cubic ordered Ga0.75Al0.25P (space group P-43m, no. 215), Ca_Al, chemically ordered alloy | HSE06 hybrid DFT (remark: a further charge may be stable; not checked against measurements) | maximum stable charge state, q_max: 0.00 e | lowest thermodynamically stable charge state: -1 e
B-Nb2O5 (space group C2/c), K on Nb's site | HSE06 hybrid DFT | maximum stable charge state, q_max: 4 e | lowest thermodynamically stable charge state: -4 e
cubic ordered Mg0.125Zn0.875Se (space group F-43m, no. 216), F_Se, ordered alloy, 16e Wyckoff site, mixed Zn3Mg1 coordination shell, average bond length 2.47 Å | r2SCAN with HSE06 band edges (remark: this method missed its lab check) | maximum stable charge state, q_max: 1 e | lowest thermodynamically stable charge state: -1 e
cubic ordered In0.25Al0.75As (space group P-43m, no. 215), Nb_Al, chemically ordered alloy | DD-RSH-CAM (remark: a charge may not be stable) | maximum stable charge state, q_max: 2 e
zinc-blende cadmium(II) telluride, Al_Cd | DD-RSH-CAM (remark: this method missed its lab check) | maximum stable charge state, q_max: 1 e | lowest thermodynamically stable charge state: 0.00 e
α-MoO3 (space group Pnma), Au on Mo's site | HSE06 hybrid DFT (remark: a further charge may be stable) | maximum stable charge state, q_max: 1 e
PbZrO3 (space group Pbam), Gd on Pb's site, on the 4h site with 8 O neighbours at a mean 2.73 Å | r2SCAN with HSE06 band edges (remark: the carriers may be the host's own; this method missed its lab check) | maximum stable charge state, q_max: 1 e
cubic ordered ZnSe0.25S0.75 (space group P-43m, no. 215), Br_Se, chemically ordered alloy | r2SCAN with HSE06 band edges (remark: this method missed its lab check) | maximum stable charge state, q_max: 1 e | lowest thermodynamically stable charge state: 0.00 e
rhombohedral lead zirconate titanate 50/50 (space group R3m, no. 160), Bi_Ti | DD-RSH-CAM (remark: this method missed its lab check) | maximum stable charge state, q_max: 1 e | lowest thermodynamically stable charge state: -1 e
tetragonal ordered Ga0.5Al0.5Sb (space group P-4m2, no. 115), Pd_Ga, chemically ordered alloy | r2SCAN+rVV10 with HSE06 band edges (remark: a lower state may be missing; a further charge may be stable) | maximum stable charge state, q_max: 0.00 e
hexagonal La2O3 (space group P-3m1), Ru on La's site | r2SCAN with HSE06 band edges (remark: a further charge may be stable) | maximum stable charge state, q_max: 3 e
ordered inverse spinel dizinc stannate (space group P4122, no. 91), P_Sn | r2SCAN with HSE06 band edges (remark: this method missed its lab check) | maximum stable charge state, q_max: 1 e | lowest thermodynamically stable charge state: 0.00 e
galena (PbS) (space group Fm-3m), Zr on Pb's site | HSE06 hybrid DFT (remark: a further charge may be stable; this method missed its lab check) | maximum stable charge state, q_max: 2 e | lowest thermodynamically stable charge state: 0.00 e
cubic ordered In0.75Al0.25As (space group P-43m, no. 215), Ir_In, chemically ordered alloy | DD-RSH-CAM (remark: a charge may not be stable) | maximum stable charge state, q_max: 2 e
cubic ordered Ga0.875Al0.125As (space group F-43m, no. 216), Re_Al, chemically ordered alloy | r2SCAN with HSE06 band edges | maximum stable charge state, q_max: 1 e | lowest thermodynamically stable charge state: 0.00 e
cubic scandium(III) oxide (space group Ia-3, no. 206), P_O | r2SCAN with HSE06 band edges (remark: a further charge may be stable; this method missed its lab check) | maximum stable charge state, q_max: 7 e
ferroelectric lithium metatantalate (space group R3c, no. 161), Pd_Li | HSE06 hybrid DFT (remark: a further charge may be stable) | maximum stable charge state, q_max: 3 e | lowest thermodynamically stable charge state: -1 e
YAl3N4 (space group Cm), Rh on Al's site, an ordered alloy, on the 2a site with 4 N neighbours at a mean 1.95 Å | r2SCAN with HSE06 band edges | maximum stable charge state, q_max: 2 e | lowest thermodynamically stable charge state: -2 e
cubic ordered AlSb0.75As0.25 (space group P-43m, no. 215), Si_As, chemically ordered alloy | HSE06 hybrid DFT (remark: not checked against measurements) | maximum stable charge state, q_max: 0.00 e | lowest thermodynamically stable charge state: -1 e
rhombohedral bismuth triselenide, Si_Se, Wyckoff position 6c, coordinated by 3 Bi at an average distance of 2.85 Å | r2SCAN+rVV10 with HSE06 band edges (remark: a further charge may be stable; this method missed its lab check) | maximum stable charge state, q_max: 4 e
luzonite Ga0.75Al0.25As, Ti_i, chemically ordered alloy | r2SCAN with HSE06 band edges (remark: a lower state may be missing; a further charge may be stable) | maximum stable charge state, q_max: 2 e | lowest thermodynamically stable charge state: 0.00 e
Si2CN4 (space group Aea2), Rh on C's site | DD-RSH-CAM (remark: a further charge may be stable) | maximum stable charge state, q_max: 1 e
α-molybdenum(IV) telluride, Gd_Mo | HSE06 hybrid DFT (remark: not checked against measurements) | maximum stable charge state, q_max: 0.00 e
cristobalite-like germanium(IV) selenide (space group I-42d, no. 122), Be_Ge | r2SCAN+rVV10 with HSE06 band edges (remark: a further charge may be stable) | maximum stable charge state, q_max: 0.00 e | lowest thermodynamically stable charge state: -2 e